An ordered monolayer of the thiol C2H6S (R-SH → RS* + ½ H2, R = ethyl) on adsorbate-free Cu(111) surface (4.55 molecules/nm², 1 per cell) was studied in rev-vdW-DF2 (remark: this kind of calculation missed its lab check; without the metal adatoms that real thiolates bind), where its SAM thickness (uncoated surface's top atom to molecules' top atom, H atoms excluded) equals 3.8 Å.
Within HSE06-D3(BJ)//r²SCAN+rVV10, the reaction GeH4 → GeH3* + H* on a-HfO$_2$ with an OH site density of 6.7 sites/nm² (cell footprint 1.19 nm²) (remark: not checked against measurements; one patch of a glass that a learned potential made; the product is barely a minimum) is found to have a ΔE, separated reactants → adsorbed products of 0.84 eV.
Within binary-encounter-Bethe (BEB) theory on Hartree-Fock orbitals with an ωB97M-V threshold, gaseous SnHI (name: hydridoiodotin) (remark: not checked against measurements) is found to have a total ionization cross section at an incident electron energy of 10 eV of 0.351 Å², a total ionization cross section at an incident electron energy of 12 eV of 1.73 Å², a total ionization cross section at an incident electron energy of 15 eV of 3.95 Å², a total ionization cross section at an incident electron energy of 20 eV of 6.67 Å², a total ionization cross section at an incident electron energy of 30 eV of 9.46 Å² and a total ionization cross section at an incident electron energy of 50 eV of 10.6 Å².
Within ωB97M-V//ωB97X-D3(BJ), the gas-phase dissociation Al(OMe)3⁻ → Al(OMe)2 + OCH3⁻ (remark: not checked against measurements; the ion is at best metastable) is found to have a fragmentation energy at 0 K of 3.44 eV.